Calculated properties

r2SCAN predicts that Zr₂AlB₂ (#65) has a formation energy from the elements of -0.78 eV per atom.

r2SCAN gives palladium (#166) a formation energy from the elements of 0.02 eV per atom.

r²SCAN+rVV10 predicts that RbAuZrS3 (P21/m) has a formation energy from the elements of -1.34 eV per atom.

r2SCAN gives Ta₆WAl (#200) a formation energy from the elements of -0.11 eV per atom.

r²SCAN+rVV10 gives SnSbSe₂ (#11) a formation energy from the elements of -0.27 eV per atom.

r2SCAN gives La₄Ir₃Pd (#25) a formation energy from the elements of -0.79 eV per atom.

r2SCAN predicts that AlZrSbO6 (P42nm) has a formation energy from the elements of -2.73 eV per atom.

r²SCAN+rVV10 predicts that aluminum telluride (#146) has a formation energy from the elements of -0.47 eV per atom. When Al2Te3 (phase not stated) is measured, the formation enthalpy is -0.676 eV/atom (298 K, combustion microbomb calorimetry).

r²SCAN+U predicts that AgFe₃(SO₄)₂(OH)₆ (#166) has a formation energy from the elements of -1.40 eV per atom.

r2SCAN gives K₂B₁₂F₁₂·4H₂O (#2) a formation energy from the elements of -1.70 eV per atom.

r²SCAN+rVV10 gives CuC3N7H4 (P-1) a formation energy from the elements of 0.24 eV per atom.

r2SCAN gives Ta₄Mo₂Ga₃C₃ (#15) a formation energy from the elements of -0.43 eV per atom.

r²SCAN+rVV10 gives Rb2NaHgCl5 (Cmc21) a formation energy from the elements of -1.76 eV per atom.

r2SCAN predicts that CaPd₂Ga (#166) has a formation energy from the elements of -0.73 eV per atom.

r2SCAN gives Hf₂Co₃Zn₂ (#12) a formation energy from the elements of -0.24 eV per atom.

r2SCAN predicts that SnGeMoO6 (P42nm) has a formation energy from the elements of -1.85 eV per atom.

r2SCAN gives MgAg₅Ga (#123) a formation energy from the elements of -0.01 eV per atom.

r²SCAN+rVV10 predicts that Y₂BiP (#166) has a formation energy from the elements of -1.47 eV per atom.

r2SCAN predicts that Rb₅Cd₂Tl₁₁ (#38) has a formation energy from the elements of -0.16 eV per atom.

r2SCAN gives GdBiCu₂O₂S₂ (#99) a formation energy from the elements of -1.49 eV per atom.

r2SCAN predicts that CsRbNaF3 (P21/m) has a formation energy from the elements of -2.86 eV per atom.

r2SCAN predicts that Li₃Pb₂PaS₆ (#12) has a formation energy from the elements of -1.34 eV per atom.

r²SCAN+rVV10 predicts that Ba₂Rh₃AgBi₄ (#115) has a formation energy from the elements of -0.49 eV per atom.

r2SCAN predicts that β-copper(II) pyrophosphate has a formation energy from the elements of -1.81 eV per atom.